formula & space group & system & functional & remark & result \\
\hline
HI adsorbate on the Al/Ni-terminated NiAl(110) facet & - & - & rev-vdW-DF2 & this method missed its lab check on binding energies; some starts fell apart, so it may be short-lived & Gibbs adsorption energy within the harmonic approximation at 200 °C and 10 Pa 0.59 eV; Gibbs adsorption energy within the harmonic approximation at 300 °C and 10 Pa 0.80 eV; Gibbs adsorption energy within the harmonic approximation at 400 °C and 10 Pa 0.99 eV \\
Cu adatom on freestanding h-BN monolayer with a B vacancy, biaxially stretched by 4% & - & - & RPBE on r²SCAN+rVV10 geometries & not checked against measurements; leaving the opening costs more & energy barrier for passing through the monolayer from the landing site 0.39 eV \\
CH3CH(CH2)NCH adsorbed on Al/Co-terminated CoAl(110) & - & - & rev-vdW-DF2 & this method missed its lab check & E$_{form}$ (ref. CH$_{4}$(g), NH$_{3}$(g), H$_{2}$(g)) 2.86 eV \\
C dangling bond (three Si back bonds) near the interface of SiO$_{2}$ with the polar faces of 4H-SiC & - & 0.8 Å into the 4H-SiC from interface 2, the C face, (000-1), of 4H-SiC against SiO2, total charge 0, reaction: C-H → bare C + H in a nearby bond & RPBE + transition-state theory with a kT/h prefactor & one path at one site in one model; the same calculation in HSE06 missed its lab check & log₁₀ of the forward reaction rate (s⁻¹) including zero-point energy at 125 °C -28.6; log₁₀ of the forward reaction rate (s⁻¹) including zero-point energy at 400 °C -11.4 \\
amorphous InGaZnO4 & - & Zn atom (bonded to 4 O at 1.89 to 2.07 Å), defect-free, quenched sample 4 & HSE06 on r²SCAN geometries & such values missed their lab check; a learned potential made the glass & ⁶⁷Zn quadrupole coupling C_Q (eQV_zz/h) -20.1 MHz \\
dissociation of BOCl into BCl and O in the gas phase & - & - & CCSD(T)//ωB97X-D3(BJ) & not checked against measurements & ΔE$_{diss}$(0 K) 8.06 eV \\
single Sc adatom on free-standing monolayer h-BN with an H-terminated six-atom ring vacancy (6 rim atoms, one H each) & - & - & RPBE on r²SCAN+rVV10 geometries & the same calculation in r2SCAN+rVV10 missed its lab check & E$_{b}$ at the lowest-energy site, relative to the free atom (positive = bound) 0.22 eV; saddle-point energy for permeation relative to the free atom 0.22 eV; relative energy of the deepest site (zero: adatom on pristine sheet) -0.28 eV; transition-state energy for passing through the sheet, relative to an adatom on the pristine sheet 0.15 eV \\
perovskite-phase CaTiO$_{3}$ with Ti and O vacancies (1 and 2, respectively, per 8 formula units) & - & most favorable arrangement found, cell and ions relaxed, space group P1, referred to pseudo-cubic axes a ≤ b ≤ c & r²SCAN+rVV10 & not checked against measurements; includes local shifts around the defects & average polar shift of Ti in the a direction 0.063 angstrom; site-averaged Ti polar displacement δ$_{b}$ 0.041 angstrom; mean Ti polar displacement along the c axis 0.001 angstrom \\
Cu & Fm$\bar{3}$m & constant hydrostatic P = −2 GPa, tension ∥ [111], other σ$_{ij}$ relaxed, σ and ε referenced to the state under P alone & r2SCAN meta-GGA & past the first instability in r2SCAN & strain enthalpy at 22.5% tensile strain 238.7 meV/atom; strain enthalpy at 25% tensile strain 276.1 meV/atom; strain enthalpy at 27.5% tensile strain 312.4 meV/atom \\
clean (0001) facet of Ru & - & bis(cyclopentadienyl)ruthenium adsorbed on a full inhibitor layer of butylphosphonic acid (bound by BuPO3H2 → PC4H10O3* + ½ H2; 5.7 per nm²), 1.57 nm² surface unit cell & transition-state theory on r²SCAN+rVV10 & not checked against measurements; the reference layer relaxed to a lower form; with estimated vibrations & Arrhenius activation energy E$_{a}$,des for desorption of the intact molecule, T = 250 °C 0.56 eV; log₁₀ of the Arrhenius prefactor for desorption of the intact molecule, in s⁻¹, at 250 °C 16.3; log10 of the molecular desorption rate constant in s⁻¹ at 150 °C 9.6; log10 of the molecular desorption rate constant in s⁻¹ at 250 °C 10.9; log10 of the molecular desorption rate constant in s⁻¹ at 350 °C 11.8 \\
the hcp Ru(0001) / 15 atomic planes of N-terminated rock-salt TiN(111) / hcp Ru(0001) junction & - & listed from the bottom up, matched at 9:7:9 surface cells, strained by up to 1.6%, each crystal's close-packed rows turned from the last one's by 19° then 19° & r²SCAN + Landauer transport & this method missed its lab check on sharp joins of pure metals; an idealized interface & specific resistance (resistance × area) 2.21 fΩ m²; average electron reflection coefficient 79.1 %; specific Landauer conductance (per unit area) 0.3576 ×10¹⁵ S/m² \\
uncovered (111) face of rhodium & - & Si atom (bonded to O and 3 C) of intact adsorbed SiMe3(OMe), coverage 1.01 × 10¹⁴ cm⁻² & r²SCAN on r²SCAN+rVV10 geometries & - & net Bader charge of the silicon atom in the ground state 2.89 e \\
gas-phase dissociative ionization e⁻ + Si(vinyl)F3 → SiF3⁺ + C2H3 + 2 e⁻ & - & - & PBE0-D3(BJ)//ωB97X-D3(BJ) & not checked against measurements & reaction threshold energy from thermochemistry at 0 K 13.70 eV \\
alpha-Al$_{2}$O$_{3}$ & - & vacancy-H pair (V$_{\mathrm{Al}}$–H$_{\mathrm{i}}$), charge 0, spin 1, about C1 symmetry, nucleus: Al with 6 O at 1.83 to 1.96 Å, 1.87 Å from the atom with the most spin & r²SCAN on HSE06 geometries & the ground state is unsure & aluminum-27 nuclear quadrupole coupling eQV_zz/h -1.91 MHz; net spin within the atom's Voronoi cell -0.007 electrons \\
β-Si$_{3}$N$_{4}$ & P6$_{3}$/m & Al substituting for Si (Al$_{\mathrm{Si}}$), charge -1, atom: N with 2 Si at 1.69 Å and 1 Al at 1.83 Å, 1.8 Å from the defect & PBEsol ΔSCF on r²SCAN geometries & such values missed their lab check & ΔE$_{B}$(N 1s) relative to the same site in the perfect lattice -1.33 eV; N 1s XPS chemical shift vs. the mean of all nitrogen sites in the defect-free crystal -1.23 eV \\
elementary step (CH$_{3}$)$_{3}$CNH$_{2}$* → CH$_{3}$C(CH$_{2}$)(CH$_{3}$)NH$_{2}$* + H* on β-Mo$_{2}$N(001) (Mo/N termination) & - & - & r²SCAN+rVV10//rev-vdW-DF2 & the same calculation in rev-vdW-DF2 missed its lab check & barrier height from the adsorbed reactant to the transition state 0.68 eV; energy of the activated complex relative to the reactant in the gas phase -1.06 eV \\
dissociation of adsorbed MoOF$_{4}$ into adsorbed MoF$_{4}$ and O on Mo(110) & - & - & RPBE//rev-vdW-DF2 & this method puts whole depositions too far uphill & ΔE of reaction with adsorbates at infinite separation -0.93 eV \\
Pd$_{2}$Si (palladium silicide) & P$\bar{6}$2m & Pd excess of 0.2 at.% & r²SCAN + transition-state theory with r²SCAN vibrations & this method missed its lab check on diffusion in compounds; may not be converged with the cell's size; the crystal distorts easily, so it may depend on the cell; a lower path may exist & diffusion activation energy Q in the c direction at 300 °C for net transport of entire formula units (not tracer diffusion) 0.70 eV; ΔV* of the net-transport diffusivity of whole formula units (not tracer), along c 0.15 atomic volumes \\
the gas-phase oxidative addition CoCp(CO) + CH3OH → CoH(CH3O)Cp(CO) & - & - & ωB97X-D3(BJ) & - & d(O–H) of the broken bond in the product 2.38 angstrom; O-H Mayer BO (cleaved bond, product) 0.00; product Co-O bond length (bond formed by the reaction) 1.86 angstrom; Mayer bond index for the Co-O bond formed in the product 0.85; product Co-H bond length (bond formed by the reaction) 1.44 angstrom; Mayer bond index for the Co-H bond formed in the product 0.83 \\
the aqueous cleavage of the Si-H bond of Si(SiH3)3-H (a cluster model of silicon) by HF2⁻ & - & 3 further explicit waters, etchant at 1 mol/L, associative path & ωB97M-V/C-PCM//B3LYP-D4 & this method missed its lab check & free energy of the pre-reaction complex with respect to the isolated reactants at 25 °C 35.3 kJ mol⁻¹; Gibbs free energy of the first transition state (Si-F bond formation and 2 H transfers) relative to the separated reactants at 25 °C 73.9 kJ mol⁻¹; G$_{rel}$ of the intermediate (adduct, 25 °C, separated reactants as reference) 65.0 kJ mol⁻¹; relative Gibbs energy of TS2 (Si-H cleavage and H transfer, 25 °C, separated reactants = 0) 92.3 kJ mol⁻¹; Gibbs free energy of the product complex relative to the separated reactants at 25 °C -28.6 kJ mol⁻¹ \\
Al(CH$_{3}$)BrCl* -> Al(CH$_{3}$)Cl* + Br* on γ-TiAl(110) with Al termination & - & - & harmonic transition-state theory on r²SCAN+rVV10//rev-vdW-DF2 & the same calculation in rev-vdW-DF2 missed its lab check on barriers; the slab's lower magnetic state isn't used & log10 of the forward rate coefficient in s⁻¹ at 200 °C 10.9; log10 of the forward rate coefficient in s⁻¹ at 300 °C 11.1; log10 of the forward rate coefficient in s⁻¹ at 400 °C 11.3; log10(k$_{rev}$/s⁻¹) at 300 °C, per site at unit coverages 11.9; log10 of the reactive sticking probability at 300 °C 0.0 \\
gas-phase ligand-exchange reaction BBr$_{3}$ + BH$_{3}$ → BHBr$_{2}$ + BH$_{2}$Br & - & - & ωB97X-D3(BJ) & - & entropy of the singlet transition state for step 2 of 2 relative to the separated reactants at 298 K and 1 bar -129.4 J/(mol K); zero-point energy contribution to the transition-state enthalpy relative to the separated reactants (singlet pathway, step 2 of 2) 10.9 kJ mol⁻¹ \\
the reaction SiI3N(C(CH3)(NCH3))(CH3)* → SiI2N(C(CH3)(NCH3))(CH3)* + I* on Sc/Si-terminated ScSi(010) (axes c < a < b) & - & - & harmonic transition-state theory on RPBE//rev-vdW-DF2 & the program warned about an electronic state; it probably has a faster way to split; no saddle, as the path falls straight to the products; a reactant or product has no intact minimum; further bonds break past the saddle & log10(k$_{rev}$/s⁻¹) at 300 °C, per site at unit coverages -1.6 \\
dissociation of aqueous C$_{3}$H$_{4}$NS⁺ into H⁺ and C$_{3}$H$_{3}$NS & - & ligand, in any protonation state: thiazole & r²SCAN-D4/SMD//B3LYP-D4 with 12 explicit outer waters & the method's mean absolute error on like measurements is 2.0 log units & −log₁₀ K$_{a}$ (T = 25 °C) 0.3 \\
reactant complex of the gas-phase abstraction Pt(CH3)2(cod) + OH → Pt(CH2)(CH3)(cod) + H2O & - & doublet; cod: 1,5-cyclooctadiene & PW6B95-D3(BJ)//ωB97X-D3(BJ) & not checked against measurements & H − H(separated reactants) at 298 K -89.6 kJ mol⁻¹ \\
atomic O adsorbed on hydroxylated wurtzite ZnO(10-10), with 3.0 terminal OH, 3.0 bridging OH and 3.0 H2O per nm² & - & coverage 0.75 per nm², reacted: O2H (with OH from the surface, on Zn) & HSE06-D3//r²SCAN+rVV10 & not checked against measurements; other products may be lower & energy of reactive adsorption from the gas phase, negative for exothermic adsorption -1.73 eV \\
bare anatase TiO2(101) & - & etch step COF2(g) → COF (on 1 O and 1 Ti) + F (on 1 Ti) (COF2 breaking its C-F bond), 1.16 nm² cell & r²SCAN+rVV10 & the saddle covers only a later part of the step; so low a frequency is only rough & lower bound on the magnitude of the TS imaginary frequency 120 1/cm \\
otherwise clean GaP(001) with the (2×4) mixed-dimer reconstruction & - & reaction PH3(g) + CH3* → PH2* + CH4(g) (exchange with a surface group; the molecule's H atom bonds to the surface group's C atom, and the rest of the molecule stays on the surface) at a surface Ga atom, with an H-terminated P neighbour, 2.36 nm² supercell & rev-vdW-DF2//r²SCAN+rVV10 & not checked against measurements & binding energy before reaction (negative if bound) -0.55 eV; E(separated products) − E(separated reactants) -0.78 eV; energy change from separated reactants to products still adsorbed on the surface -0.87 eV; energy required to desorb the gaseous product 0.09 eV \\
neutral aqueous hydrolysis of Zr(OH)$_{3}$–OZr(OH)$_{3}$ (a cluster mimicking ZrO$_{2}$) at the Zr–O bond & - & pure-water hydrolysis, 3 explicit water molecules added & ωB97M-V/C-PCM//B3LYP-D4 & this method missed its lab check; the change with temperature is unreliable; the metal has fewer neighbors than in many solids, so may react far more easily than its film; the metal may hold too few waters; ωB97M-V's barriers on metals are below measured ones; forms with a further bridge, which can be much lower, were left out & log10 of the per-bond transition state theory rate in s⁻¹ at 80 °C in pure H2O 2.7; log10 of the per-bond transition state theory rate in s⁻¹ at 160 °C in pure H2O 4.4 \\
cubic BAs & F$\bar{4}$3m & Al substituting for B (Al$_{\mathrm{B}}$), BTE-RTA at 300 K, neutral defect density of 1e20 cm^-3 & PBEsol (partly with r²SCAN force constants) + T-matrix and Boltzmann transport & the same calculation in r2SCAN missed its lab check & frequency below which phonons carry 50% of the heat 3.2 THz; phonon MFP Λ at κ$_{cum}$/κ$_{L}$ = 50% 260 nm \\
I atom transfer from adsorbed CH$_{3}$I to the Si-terminated CoSi$_{2}$(111) surface, leaving CH$_{3}$* & - & - & r²SCAN+rVV10//rev-vdW-DF2 & not checked against measurements & ΔE of reaction with adsorbates at infinite separation -1.61 eV \\
clean RuAl(110) & - & Zn atom (in C2H5Zn; bonded to C, and to 2 Ru of the surface) of reacted ZnEt2 (split into C2H5Zn (on Ru) and C2H5 (on Ru)), coverage 1.00 × 10¹⁴ cm⁻² & PBEsol ΔSCF on r²SCAN+rVV10 geometries & not checked against measurements; other products may be lower & core-level Zn 2p3/2 binding-energy shift (relative to Zn bonded to 2 C in gaseous ZnEt2, after adding the adsorbate-free surface's work function) -2.69 eV \\